{"formula": "cubic intermetallic AuBe5", "sg": "F-43m", "xc": "r2SCAN", "D(EF) [per eV per atom]": 0.15}
{"formula": "C14H10Br2N2", "sg": "P21/c", "xc": "r2SCAN+rVV10 shifted to the HSE06 gap", "refractive index along the b axis at 589 nm": 1.70, "refractive index at 589 nm in a direction 41° from the a axis": 1.99, "n at 589 nm along the indicatrix axis 41° from the crystallographic c axis": 2.58}
{"formula": "tetragonal Y2Pt3GeSi4", "sg": "P-4m2", "xc": "r2SCAN", "bulk resistivity times mean free path along the axis where the product is largest [×10⁻¹⁶ Ω m²]": 38.0}
{"formula": "trigonal intermetallic CaAgAu2Zn2", "sg": "P-3m1", "xc": "r2SCAN", "Im ε_inter at ħω = 0.5 eV": 79, "Im ε_inter at ħω = 0.75 eV": 58, "Im ε_inter at ħω = 1 eV": 34, "Im ε_inter at ħω = 1.25 eV": 23, "Im ε_inter at ħω = 1.5 eV": 13, "Im ε_inter at ħω = 2 eV": 12}
{"formula": "hexagonal intermetallic Mg3Ir2In3", "sg": "P-62m", "xc": "r2SCAN", "remark": "metallic, and in good metals electrons carry most of the heat", "bulk/shear modulus ratio": 2.54, "compressional wave velocity [km/s]": 3.89, "transverse wave speed cT [km/s]": 1.97, "average elastic wave velocity vm [km/s]": 2.21, "T_Debye [K]": 247, "glass limit of κ_lat [W/mK]": 0.62}
{"formula": "CoSeO3·H2O", "sg": "P21/c", "xc": "r2SCAN+U+rVV10", "average Bader volume per Co atom [Å^3]": 9.3, "average Bader volume per H atom [Å^3]": 1.7, "average Bader volume per Se atom [Å^3]": 15.8, "average Bader volume per O atom [Å^3]": 14.2}
{"formula": "orthorhombic La3Se2S", "sg": "Immm", "xc": "r2SCAN+rVV10", "remark": "metallic, and in good metals electrons carry most of the heat", "bulk/shear modulus ratio": 2.15, "compressional wave velocity [km/s]": 4.55, "transverse wave speed cT [km/s]": 2.44, "average elastic wave velocity vm [km/s]": 2.72, "T_Debye [K]": 270, "glass limit of κ_lat [W/mK]": 0.58}
{"formula": "tetragonal chromium palladium sulfide (CrPd5S)", "sg": "P4/mmm", "xc": "r2SCAN", "bulk resistivity times mean free path along the axis where the product is largest [×10⁻¹⁶ Ω m²]": 15.8}
{"formula": "tetragonal intermetallic Ca2Au7Zn", "sg": "P-4m2", "xc": "r2SCAN", "D(EF) [per eV per atom]": 0.39}
{"formula": "cubic potassium palladium mercury hydride (K2PdHgH6)", "sg": "Fm-3m", "xc": "r2SCAN+SOC", "spin splitting ΔEVB [meV]": 0.00, "linear spin-splitting coefficient for holes [eV Å]": 0.00, "conduction band spin-splitting energy [meV]": 0.00, "conduction-band spin-splitting coefficient α [eV Å]": 0.00}
{"formula": "cubic intermetallic TiAl28", "sg": "I-43m", "xc": "r2SCAN", "Im ε_inter at ħω = 3 eV": 9.5, "Im ε_inter at ħω = 5 eV": 2.0}
{"formula": "YZnIn2", "sg": "P4/mmm", "xc": "r2SCAN", "remark": "metallic, and in good metals electrons carry most of the heat", "bulk/shear modulus ratio": 1.46, "compressional wave velocity [km/s]": 4.24, "transverse wave speed cT [km/s]": 2.54, "average elastic wave velocity vm [km/s]": 2.81, "T_Debye [K]": 297, "glass limit of κ_lat [W/mK]": 0.65}